Calculated properties

With DFT-r2SCAN, we obtain for Au1 C2 Hf4 Si1 (P6̄m2, no. 187) a worst-axis ρ0λ of 35.5 ×10⁻¹⁶ Ω m².

Calculations on La4 Te3 Zn1 (Cmmm, no. 65) with r²SCAN+rVV10 yield a worst-axis ρ0λ of 52.8 ×10⁻¹⁶ Ω m².